Computed values

formula  space group  case  method  remark  result
diamond cubic elemental silicon  -  Ti on a lattice site, neutral charge state, defect density 1×10²⁰ cm⁻³  PBEsol (partly with r2SCAN force constants) + T-matrix and Boltzmann transport  the same calculation in r2SCAN missed its lab check; from a small supercell, whose images affect the defect strongly  lattice thermal conductivity (T = 300 K, boundary mean free path Λ_b = 20 nm) 10.8 W m⁻¹ K⁻¹; lattice thermal conductivity (T = 300 K, boundary mean free path Λ_b = 100 nm) 19.0 W m⁻¹ K⁻¹; lattice thermal conductivity (T = 300 K, boundary mean free path Λ_b = 1000 nm) 28.8 W m⁻¹ K⁻¹
β-Si3N4  P63/m  Hf on Si's site, neutral, averaged over directions  PBEsol (partly with r2SCAN force constants) + T-matrix and Boltzmann transport  the same calculation in r2SCAN missed its lab check; rough, as it's largely extrapolated to long waves; this method makes the pure crystal's conductivity far too high  κ_L at 300 K with 1 × 10²¹ defects/cm³ 14.1 W m⁻¹ K⁻¹
ZnInGaO4  R3m  As on Zn's site, ordered model, charge +1, no free-carrier scattering, 1e20 defects/cm³, averaged over directions  HSE06 (partly with r2SCAN force constants) + T-matrix and Boltzmann transport  the same calculation in r2SCAN missed its lab check on dopants that give free carriers; the defect's scattering is probably a little low; the real, disordered material conducts heat much less well  lattice thermal conductivity at 300 K with defect scattering from force-constant changes only 16.8 W m⁻¹ K⁻¹
monoclinic HfO2  P21/c  As on O's site, threefold O site, charge -1, As relaxed off the site, no free-carrier scattering, 1e20 defects/cm³, axes a < b < c  HSE06 (partly with r2SCAN force constants) + T-matrix and Boltzmann transport  the same calculation in r2SCAN missed its lab check on dopants that give free carriers; the defect's scattering is probably a little low; the host's anharmonic force constants fit less well than usual  κ_L along a at 300 K 9.67 W m⁻¹ K⁻¹; phonon thermal conductivity in the b direction at 300 K 10.0 W m⁻¹ K⁻¹; lattice thermal conductivity perpendicular to the ab plane at 300 K 8.46 W m⁻¹ K⁻¹
w-aluminium nitride  -  Si atom occupying a N lattice site, q = -1, n_def = 1 × 10²⁰ cm⁻³, no scattering by free carriers  PBEsol (partly with r2SCAN force constants) + T-matrix and Boltzmann transport  the same calculation in r2SCAN missed its lab check on dopants that give free carriers; the defect's scattering is probably a little low; the change in the bonds probably reaches beyond the atoms calculated  phonon thermal conductivity normal to the c-axis at 300 K 124 W m⁻¹ K⁻¹; lattice contribution to the thermal conductivity in the c direction at 300 K 123 W m⁻¹ K⁻¹
diamond-cubic germanium  Fd-3m  Pb on a lattice site, neutral charge state, defect density 1×10²⁰ cm⁻³  PBEsol (partly with r2SCAN force constants) + T-matrix and Boltzmann transport  the same calculation in r2SCAN missed its lab check; the host's gap nearly or wholly closes in this functional  lattice thermal conductivity at 300 K with defect scattering from the mass difference only 33.0 W m⁻¹ K⁻¹; lattice thermal conductivity at 300 K with defect scattering from force-constant changes only 42.5 W m⁻¹ K⁻¹
rutile stannic oxide  -  B atom occupying a Sn lattice site, charge state -1, off-site B (interstitial–vacancy-like), free-carrier scattering neglected, defect concentration 1×10²⁰ cm⁻³, directionally averaged  PBEsol (partly with r2SCAN force constants) + T-matrix and Boltzmann transport  the same calculation in r2SCAN missed its lab check on dopants that give free carriers  lattice thermal conductivity at 300 K with defect scattering from the mass difference only 32.7 W m⁻¹ K⁻¹
3C-SiC  F-43m  Se on C's site, charge +1, 1 unpaired electron, no free-carrier scattering  r2SCAN + T-matrix and Boltzmann transport  this method missed its lab check on dopants that give free carriers; the defect's scattering is probably a little low; leaves out scattering by the defect's spin or reorientation; may not be converged in the phonon mesh; rough, as it's largely extrapolated to long waves; sensitive to a small gap between the defect's levels  κ_L at 300 K with 1 × 10²¹ defects/cm³ 85.3 W m⁻¹ K⁻¹
alpha-aluminium oxide  R-3c  Ru atom occupying an Al lattice site, defect charge -1, conc. 1E20 cm-3, w/o free-carrier scattering, directional avg.  r2SCAN + T-matrix and Boltzmann transport  this method missed its lab check on dopants that give free carriers  lattice thermal conductivity at 300 K with defect scattering from the mass difference only 31.3 W m⁻¹ K⁻¹
alpha-Ga2O3  R-3c  Sb on Ga's site, neutral, averaged over directions  PBEsol (partly with r2SCAN force constants) + T-matrix and Boltzmann transport  the same calculation in r2SCAN missed its lab check  lattice heat conductivity for 1 × 10¹⁷ defects per cubic centimetre at 300 K 15.2 W m⁻¹ K⁻¹; phonon thermal conductivity at 300 K and a defect density of 1 × 10¹⁸ cm⁻³ 15.2 W m⁻¹ K⁻¹; κ_lat(300 K) at a defect concentration of 1×10¹⁹ cm⁻³ 14.9 W m⁻¹ K⁻¹; lattice heat conductivity for 1 × 10²⁰ defects per cubic centimetre at 300 K 13.0 W m⁻¹ K⁻¹; κ_L at 300 K with 1 × 10²¹ defects/cm³ 8.12 W m⁻¹ K⁻¹
wurtzite ZnO  P63mc  Li on Zn's site, charge -1, no free-carrier scattering, 1e20 defects/cm³, averaged over directions  r2SCAN + T-matrix and Boltzmann transport  this method missed its lab check on dopants that give free carriers  lattice thermal conductivity at 300 K with defect scattering from the mass difference only 42.3 W m⁻¹ K⁻¹
bixbyite indium sesquioxide  Ia-3  Se atom occupying an O lattice site, neutral charge state, defect density 1×10²⁰ cm⁻³  r2SCAN + T-matrix and Boltzmann transport  this method missed its lab check  lattice thermal conductivity (T = 300 K, boundary mean free path Λ_b = 20 nm) 3.27 W m⁻¹ K⁻¹; lattice thermal conductivity (T = 300 K, boundary mean free path Λ_b = 100 nm) 5.09 W m⁻¹ K⁻¹; lattice thermal conductivity (T = 300 K, boundary mean free path Λ_b = 1000 nm) 8.36 W m⁻¹ K⁻¹